Calculated properties

Within TASK on r2SCAN geometries, Ti-substituted InGaZnO4 (R3m, 11.1% of the In sublattice, 1.4×10²¹ cm⁻³) (crystal with Ga and Zn in separate layers, periodic array of neutral dopants, at the undoped r2SCAN lattice, no spin-orbit coupling) (remark: not checked against measurements; one dopant per cell can't show mixed charge states; dopant states pin the Fermi level, so the carrier count is an estimate) is found to have a number of free electrons per dopant of 0.24.
Within rev-vdW-DF2, an adatom of Bi on free-standing monolayer 1T-SnS2 (remark: depends on the cell's size; not checked against measurements) is found to have a formation energy when neutral (from solid Bi) of 1.04 eV.